DFT results

Calculations on the (111) facet of vanadium nickel tin boride (VNi20Sn2B6) (Fm-3m, No. 225) with DFT (r2SCAN) (remark: on (111), next to Ni) yield a r2SCAN activation energy for H2O dissociation from the gas phase of 0.42 eV, an E_a(H2O* dissociation, r2SCAN) of 1.07 eV, a r2SCAN TS energy for H2O dissociation relative to the gas-phase molecule and clean surface of 0.42 eV and an adsorption energy ΔE_ads of H2O dissociated into neighboring fragments, calculated with r2SCAN of -0.70 eV.

Calculations on TaFe4Al2 (R-3m) with DFT (r2SCAN) yield a net magnetization of 0.0 μB per atom.

Calculations on the (211) facet of Mg13Al16 intermetallic (I-43m, No. 217) with DFT (r2SCAN) yield a surface energy γ of 0.8 J m-2.

With DFT (r2SCAN), we obtain for Li5AlSiSe2 (P-3m1, No. 164) a modulus of rigidity (G) of 35 GPa and a Young's modulus of 82 GPa.

Calculations on ordered Mg0.25Cd0.75Te (P-43m, No. 215) with r2SCAN+rVV10 yield a ΔE_f of -0.6 eV atom⁻¹.

With DFT (r2SCAN), we obtain for lead mercury ruthenium oxide (Pb3HgRu4O14) (C2, No. 5) a ρ of 8.65 g/cc, a decomposition energy ΔE_d (compound minus competing phases) of 17 meV atom⁻¹, an E_coh of 4.48 eV atom⁻¹ and a DOS at the Fermi level of 0.15 per eV per atom.

Calculations on Nb2ReAu (P4/nmm) with DFT (r2SCAN) yield a ρ of 13.95 g/cc, an E_coh of 6.15 eV atom⁻¹ and a DOS at the Fermi level of 0.572 per eV per atom.

With DFT (r2SCAN), we obtain for the (110) surface of L12 Fe3Al (Pm-3m) a surface energy γ of 2.4 J m-2.

Calculations on HfSbTe4 (P2/m) with r2SCAN+rVV10 yield an E_exf of 19.1 meV/Å² and an E_exf (no vdW term) of 4.5 meV/Å².

Calculations on MgHfGe3O9 (R-3) with DFT (r2SCAN) yield a modulus of rigidity (G) of 123 GPa and a Young's modulus of 311 GPa.

With DFT (r2SCAN), we obtain for lithium zinc nitride (Li13Zn11N12) (P3m1, No. 156) an average volume per atom of 10 Å³ per atom.

Calculations on cubic Y2O3 (Ia-3) with a fit to the RPA's screening (on r2SCAN's bands) yield a range-separation parameter of 1.38 Å⁻¹.

Calculations on the (001) facet of BaSi2O5 (C2/c, No. 15) with DFT (r2SCAN) (remark: may be polar) yield a surface energy γ of 1.2 J m-2.

Calculations on Ba4SnTe5 (I4) with hybrid DFT (HSE06) yield a calculated min. direct gap of 2.51 eV, a calculated band gap including spin-orbit coupling of 2.15 eV, a ρ of 5.17 g/cc and a decomposition energy ΔE_d (compound minus competing phases) of 28 meV atom⁻¹.

Calculations on cesium calcium germanide (Cs6CaGe8) (Pa-3, No. 205) with the study of doping limits (r2SCAN, against HSE06's band edges) yield a p-type doping limit above the VBM of 1.23 eV.

With r2SCAN+D4, we obtain for 1T-MoS2 (P-3m1, No. 164) a net magnetization of 0.0 μB per atom.

With DFT (r2SCAN), we obtain for Zr3O3N2 (Cm) a modulus of rigidity (G) of 75 GPa and a Young's modulus of 198 GPa.

Calculations on tantalum molybdenum oxide (Ta2MoO6) (C2/m, No. 12) with r2SCAN+U yield a ρ of 7.66 g/cc.

Calculations on Ta3Co3GaSiAs (C222_1, No. 20) with hybrid DFT (HSE06) yield a calculated min. direct gap of 1.34 eV.

With hybrid DFT (HSE06), we obtain for barium gallium oxide (BaGa4O7) (P312, No. 149) a smallest vertical energy difference, up to 5 eV, between the electron band and the next band near the conduction band edge in HSE06 of 2.31 eV.

With DFT (r2SCAN), we obtain for cadmium zinc tin oxide (CdZnSn2O6) (P-1, No. 2) a ΔE_f of -1.7 eV atom⁻¹.

With hybrid DFT (HSE06), we obtain for SrMn4(PO4)6 (R-3, No. 148) an average volume per atom of 12 Å³ per atom.

Calculations on SrMgCdP2 (C2/m) with DFT (PBEsol) yield a net magnetization of 0.0 μB per atom.

Calculations on barium magnesium hafnium oxide (Ba4MgHf3O11) (Pmmm, No. 47) with hybrid DFT (HSE06) yield a calculated VBM–CBM gap of 3.1 eV.